Task: estimate the transition-state theory on rev-vdW-DF2//r2SCAN+rVV10 result for the reaction EtOH → OEt* + H* (by O-H scission, opening one of the surface's Si-N bonds; EtOH = ethanol) on amorphous Si3N4, surface groups: 4.3 NH2/nm² + 4.3 NH/nm² (in-plane cell area 1.16 nm², pressure of the gas 10 Pa) (remark: this method missed its lab check on sticking probabilities; its edge-sharing tetrahedra may be unusually reactive; one patch of a glass that a learned potential made; the slab has a lower form).
Answer: Arrhenius activation energy of the reaction from the adsorbed state (250 °C) 1.19 eV, log10 of the rate constant of the reaction from the adsorbed state in s⁻¹ (250 °C) 0.3, log10 of the reverse rate constant in s⁻¹ (250 °C) -0.4 and log10 of the forward rate per site in s⁻¹, ignoring the reverse reaction (250 °C) -4.9